Ga3PAs2 (P3m1, No. 156), lattice fixed to that of Al3PAs2 by DFT (PBE) -> average electron effective mass 0.04 m_0
Sr2SeSO2 (Cc, No. 9) by GLLB-SC -> average electron effective mass 0.73 m_0
ScAlO3 (Imma) by DFT (PBEsol) -> average electron effective mass 1.53 m_0
Cd5ZnS5Se (P31m, No. 157) by PBEsol+D3(BJ) -> average electron effective mass 0.11 m_0
HgInGaTe4 (I-4, No. 82), biaxially strained by +0.75% in the (001) plane by DFT (PBE) -> average electron effective mass 0.08 m_0
ZrSn3S4Se4 (P3m1, No. 156), +2.4% biaxial (0001) strain at constant perpendicular cell length by LAK -> average electron effective mass 0.60 m_0
KYZr2O6 (P4/mmm) by DFT (PBE) (remark: doubtful) -> average electron effective mass 0.53 m_0
ordered InGa0.5Al0.5O3 (P-6m2, No. 187), biaxially strained by +2% in the (11-20) plane by rSCAN -> average electron effective mass 0.25 m_0